Calculated properties

We ran PBEsol on a Hf1 N1 Ti1(100) slab (space group Pmn2$_{1}$) (slab thickness = 6.2 Å) and found that its work function is 3.29 eV. As measured, SnO2 (P42/mnm) has an electron affinity of 4.3 eV. We ran PBEsol on a rutile SnO$_{2}$(001) slab (space group P4$_{2}$/mnm) (slab thickness = 8.0 Å) and found that its electron affinity χ is 5.92 eV. When the (100) surface of NbP2 (space group C2/m) (3.9 Å film) is calculated with PBE, the work function is 3.95 eV. We ran PET-OMat-S (machine-learned potential) on Ti2SiGe (space group P-6m2) and found that its stiffness matrix element C44 is 100.4 GPa. When the (110) surface of HfSiO4 (space group I41/amd) (4.7 Å film) is calculated with PBE, the E$_{vac}$ − E$_{VBM}$ is 7.83 eV. We ran PBE on Ti3WCN (space group C2) and found that its mean density of states in a window of roughly ±0.4 eV centred on E$_{F}$ is 0.510 states/eV per atom. When a MnP-type PtSi(010) slab (slab thickness = 7.2 Å) is calculated with PBEsol, the ⟨d$_{NN}$⟩ is 2.372 Å, the film thickness (nucleus to nucleus) is 5.385 Å and the shortest interatomic distance is 2.343 Å. We ran rVV10 on a neutral Sn vacancy (site 3 of 3) in CdSn5O6 (space group Pmm2) (24-atom cell, from the pure elements) and found that its E$_{f}$ is 2.88 eV.